Calculated properties

Calculations on HCl-adsorbed anatase TiO2(001) (0.8 HCl/nm², initially bare) (surface area of 1.28 nm² per cell) with r2SCAN+rVV10 (remark: a rebuilt layer, which a real surface needn't reach; the starting surface has a lower form) yield a number of cleaved back bonds in the supercell of 1.